Q: What does r2SCAN with spin-orbit coupling give for CdTlAs (P4/nmm, No. 129)?
A: The band gap calculated with r2SCAN including spin-orbit coupling is 0.00 eV.

Q: What does r2SCAN with spin-orbit coupling give for rock-salt titanium carbide (Fm-3m, No. 225)?
A: The band gap calculated with r2SCAN including spin-orbit coupling is 0.00 eV and the topological gap Δ_topo at the r2SCAN level is 0.00 eV.

Task: estimate the r2SCAN with spin-orbit coupling result for CsAg2Bi (R-3m, No. 166).
Answer: band gap calculated with r2SCAN including spin-orbit coupling 0.00 eV

Q: What does r2SCAN with spin-orbit coupling give for Na5PbH (C2/m, No. 12)?
A: The band gap calculated with r2SCAN including spin-orbit coupling is 0.00 eV and the topological gap Δ_topo at the r2SCAN level is 0.00 eV.

Q: What does r2SCAN with spin-orbit coupling give for CuPt-ordered InGaAs2 (R3m)?
A: The band gap calculated with r2SCAN including spin-orbit coupling is 0.08 eV and the topological gap Δ_topo at the r2SCAN level is 0.00 eV.

Task: estimate the r2SCAN with spin-orbit coupling result for NaLi2Ir (Fm-3m, No. 225).
Answer: band gap calculated with r2SCAN including spin-orbit coupling 0.00 eV

Q: What does r2SCAN with spin-orbit coupling give for LiLaSb2 (P4/nmm, No. 129)?
A: The band gap calculated with r2SCAN including spin-orbit coupling is 0.00 eV and the topological gap Δ_topo at the r2SCAN level is 0.00 eV.

Task: estimate the r2SCAN with spin-orbit coupling result for BiPoF (R-3m, No. 166).
Answer: band gap calculated with r2SCAN including spin-orbit coupling 0.00 eV

Q: What does r2SCAN with spin-orbit coupling give for Bi2GeTe3 (P4/mmm, No. 123)?
A: The band gap calculated with r2SCAN including spin-orbit coupling is 0.00 eV and the topological gap Δ_topo at the r2SCAN level is 0.00 eV.

Task: estimate the r2SCAN with spin-orbit coupling result for LaCdAsO (P4/nmm, No. 129).
Answer: band gap calculated with r2SCAN including spin-orbit coupling 1.49 eV

Task: estimate the r2SCAN with spin-orbit coupling result for Na2BaPb (Pmmn, No. 59).
Answer: band gap calculated with r2SCAN including spin-orbit coupling 0.00 eV and topological gap Δ_topo at the r2SCAN level 0.00 eV

Task: estimate the r2SCAN with spin-orbit coupling result for BaPb2Sb2As2 (R-3m, No. 166).
Answer: band gap calculated with r2SCAN including spin-orbit coupling 0.11 eV

Task: estimate the r2SCAN with spin-orbit coupling result for rock-salt germanium selenide (Fm-3m, No. 225).
Answer: band gap calculated with r2SCAN including spin-orbit coupling 0.05 eV and topological gap Δ_topo at the r2SCAN level 0.00 eV

Q: What does r2SCAN with spin-orbit coupling give for Na2SrPb (P63/mmc, No. 194)?
A: The band gap calculated with r2SCAN including spin-orbit coupling is 0.16 eV.

Q: What does r2SCAN with spin-orbit coupling give for Na4AgAuBi2 (P-6m2, No. 187)?
A: The band gap calculated with r2SCAN including spin-orbit coupling is 0.20 eV and the topological gap Δ_topo at the r2SCAN level is 0.20 eV.

Q: What does r2SCAN with spin-orbit coupling give for CI4 (I-42m)?
A: The band gap calculated with r2SCAN including spin-orbit coupling is 1.06 eV and the topological gap Δ_topo at the r2SCAN level is 0.00 eV.

Q: What does r2SCAN with spin-orbit coupling give for Sc2BiSb (P4/mmm)?
A: The band gap calculated with r2SCAN including spin-orbit coupling is 0.00 eV.

Q: What does r2SCAN with spin-orbit coupling give for Zn2SnGeAs4 (I-4, No. 82)?
A: The band gap calculated with r2SCAN including spin-orbit coupling is 0.37 eV.

Task: estimate the r2SCAN with spin-orbit coupling result for RaMgBiSb (P4/nmm, No. 129).
Answer: band gap calculated with r2SCAN including spin-orbit coupling 0.00 eV and topological gap Δ_topo at the r2SCAN level 0.00 eV

Q: What does r2SCAN with spin-orbit coupling give for Lu2OsI2 (R-3m, No. 166)?
A: The band gap calculated with r2SCAN including spin-orbit coupling is 0.00 eV and the topological gap Δ_topo at the r2SCAN level is 0.00 eV.

Task: estimate the r2SCAN with spin-orbit coupling result for WI4F2 (C2/m, No. 12).
Answer: band gap calculated with r2SCAN including spin-orbit coupling 0.02 eV and topological gap Δ_topo at the r2SCAN level 0.02 eV

Task: estimate the r2SCAN with spin-orbit coupling result for HgBi4P2 (C2/m, No. 12).
Answer: band gap calculated with r2SCAN including spin-orbit coupling 0.00 eV and topological gap Δ_topo at the r2SCAN level 0.00 eV